formula & case & functional & remark & result \\
\hline
amorphous Al2O3 with 7.2 OH per nm² & reaction GaMe3 → GaMe2* + Me* (GaMe3 = trimethylgallium), 1.11 nm² cell & r2SCAN+rVV10 & this method missed its lab check on barriers; includes a surface proton's move; one patch of a glass that a learned potential made; other bonds change too; the slab has a lower form & E_TS − E_IS, with the adsorbed state as initial state (IS) 1.64 eV \\
hydrogenated amorphous silicon carbide (SiC:H) with 42% H (modelled as Si40C44H60) & one H2 molecule, at one cell's bottleneck, centred 1.78 Å from the nearest atom of the undisturbed glass, closest contact H to H 1.68 Å & transition-state theory on r2SCAN+rVV10 & not checked against measurements; the glass is a bond-switching model; uncertain by an order of magnitude or more; a real film may be far more permeable & decimal logarithm of the permeability P (mol m⁻¹ s⁻¹ Pa⁻¹) of that simulation cell in the dilute-gas limit at 25 °C -21.8; decimal logarithm of the permeability P (mol m⁻¹ s⁻¹ Pa⁻¹) of that simulation cell in the dilute-gas limit at 200 °C -18.5; decimal logarithm of the permeability P (mol m⁻¹ s⁻¹ Pa⁻¹) of that simulation cell in the dilute-gas limit at 400 °C -16.8 \\
splitting of adsorbed cyclo[CH(SiI3)CHCHCHCH] into surface-bound cyclopentadienyl and SiI3 on the silicon-terminated (210) face of TiSi (lattice constants b < c < a) & - & rev-vdW-DF2 & this method missed its lab check; close to its periodic image, so may depend on the cell's size & forward activation barrier from the adsorbed reactant 0.56 eV; E_a,app (from the gas-phase reactant) -1.63 eV \\
In-Ga-Zn oxide (amorphous, 2:2:1 metal atomic ratio) & O atom (bonded to 1 In, 2 Ga and 1 Zn; 3.40 Å from the defect) at interstitial H (charge -1; as a hydroxyl; nearest metals Ga at 2.4 Å, Zn at 2.4 Å, Ga at 2.6 Å, In at 2.8 Å and Zn at 2.9 Å) & r²SCAN & such values missed their lab check; a learned potential made the glass; it may ionize in a larger cell; metals trap two of the electrons, and in HSE06 such forms are almost never as stable as charge +1 & ¹⁷O quadrupole coupling C_Q (eQV_zz/h) -3.21 MHz; η (EFG) 0.79 \\